amorphous In-Ga-Zn-O (In:Ga:Zn = 1:2:1), O atom (neighbours Ga at 1.82 Å (which has 4 O), Ga at 1.94 Å (5 O), In at 2.05 Å (5 O)), sample 7, generated by quenching, no defect introduced | HSE06 ΔSCF on r2SCAN geometries (remark: not checked against measurements; a learned potential made the glass) | core-electron binding energy shift ΔCEBE of O 1s from the O mean in the defect-free film: -0.14 eV
(2×1) reconstruction of clean Si(001), band of the wag of SiH2 bonded to Cl and Ge (one mode per cell) at the reacting site after the step SiH3Cl(g) → SiH2Cl* + H* (at neighbouring atoms of two dimers in one row (bare Si and bare Ge)), 2.4 nm² per periodic cell | DFT (PBEsol) (remark: the product may have lower forms) | harmonic frequency ω: 744 cm⁻¹